First-principles data

harmonic transition-state theory on r2SCAN+rVV10//rev-vdW-DF2 run on SiClF* → SiF* + Cl* on Co/Si-terminated CoSi₂(110) (remark: the same calculation in rev-vdW-DF2 missed its lab check on barriers) finished: log10(k1/s⁻¹), forward step, T = 200 °C = 9.3, log10(k1/s⁻¹), forward step, T = 300 °C = 9.9, log10(k1/s⁻¹), forward step, T = 400 °C = 10.3, lg(k_rev/s⁻¹) at 300 °C, site-normalised, unit coverages = 4.9
harmonic transition-state theory on optB88-vdW//rev-vdW-DF2 run on *CCHCH₂CHCCHCO → *CCHCH₂CHCCHC + *O over Pt(111) (remark: the same calculation in rev-vdW-DF2 missed its lab check on barriers) finished: log10(k1/s⁻¹), forward step, T = 200 °C = -16.7, log10(k1/s⁻¹), forward step, T = 300 °C = -11.6, log10(k1/s⁻¹), forward step, T = 400 °C = -8.0, lg(k_rev/s⁻¹) at 300 °C, site-normalised, unit coverages = -0.2
harmonic transition-state theory on optB88-vdW//rev-vdW-DF2 run on reaction Si₂Cl₆* → 2 SiCl₃* on Si-terminated TaSi₂(101̄2) precovered with 7.9 Cl per nm², slab area 1.53 × 10⁻¹⁴ cm² per cell (remark: the same calculation in rev-vdW-DF2 missed its lab check on clean surfaces' barriers; the surface itself rearranges; the layer rearranges into a lower form than its reference; an adsorbed state may be short-lived; the barrier may be too high, as the path starts above the reactants' lowest state; counts from the reactant's rearranged layer; the top may be too high, as its layer is in a higher form than the reactant's; may include a further rebuilding of the surface; DFT didn't follow the whole path; may be too fast, as any rise to the separated fragments isn't counted) finished: log10(k1/s⁻¹), forward step, T = 200 °C = -16.6, log10(k1/s⁻¹), forward step, T = 300 °C = -11.7, log10(k1/s⁻¹), forward step, T = 400 °C = -8.3
harmonic transition-state theory on optB88-vdW//rev-vdW-DF2 run on *CH₂OH → *HCHO + *H over Ir(100) (remark: the same calculation in rev-vdW-DF2 missed its lab check on barriers) finished: log10(k1/s⁻¹), forward step, T = 200 °C = 8.5, log10(k1/s⁻¹), forward step, T = 300 °C = 9.2, log10(k1/s⁻¹), forward step, T = 400 °C = 9.8, lg(k_rev/s⁻¹) at 300 °C, site-normalised, unit coverages = 5.6
harmonic transition-state theory on optB88-vdW//rev-vdW-DF2 run on Al(C₂H₅)₃* → Al(C₂H₅)₂* + C₂H₅* over Al₃Sc(111) terminated by Al and Sc, I precoverage 5.2 nm⁻², slab area 1.16 × 10⁻¹⁴ cm² per cell (remark: the same calculation in rev-vdW-DF2 missed its lab check on clean surfaces' barriers; the saddle has no imaginary mode on a rigid slab; may be too fast, as any rise to the separated fragments isn't counted) finished: log10(k1/s⁻¹), forward step, T = 200 °C = 6.7, log10(k1/s⁻¹), forward step, T = 300 °C = 7.5, log10(k1/s⁻¹), forward step, T = 400 °C = 8.1
harmonic transition-state theory on RPBE//rev-vdW-DF2 run on *Mo(CH₂CHCHCH₂)₂ → *Mo(CH₂CHCHCH₂)(CH₂CHCHCH) + *H over Mo(110) finished: log10(k1/s⁻¹), forward step, T = 200 °C = 8.0, log10(k1/s⁻¹), forward step, T = 300 °C = 8.9, log10(k1/s⁻¹), forward step, T = 400 °C = 9.6, lg(k_rev/s⁻¹) at 300 °C, site-normalised, unit coverages = 4.4
harmonic transition-state theory on r2SCAN+rVV10//rev-vdW-DF2 run on reaction Al(Me-amd)Cl2* → Al(Me-amd)Cl* + Cl* on Al-terminated NiAl(100), Me-amd: N,N'-dimethylacetamidinate (remark: the same calculation in rev-vdW-DF2 missed its lab check on barriers) finished: log10(k1/s⁻¹), forward step, T = 200 °C = 7.6, log10(k1/s⁻¹), forward step, T = 300 °C = 8.6, log10(k1/s⁻¹), forward step, T = 400 °C = 9.3, lg(k_rev/s⁻¹) at 300 °C, site-normalised, unit coverages = 7.5, log₁₀ of the surface reaction probability per collision from the gas phase at 300 °C = 0.0
harmonic transition-state theory on RPBE//rev-vdW-DF2 run on *NH₂ → *NH + *H on Mo₅Si₃(110) (Si-terminated) finished: log10(k1/s⁻¹), forward step, T = 200 °C = -1.0, log10(k1/s⁻¹), forward step, T = 300 °C = 1.5, log10(k1/s⁻¹), forward step, T = 400 °C = 3.2, lg(k_rev/s⁻¹) at 300 °C, site-normalised, unit coverages = -0.1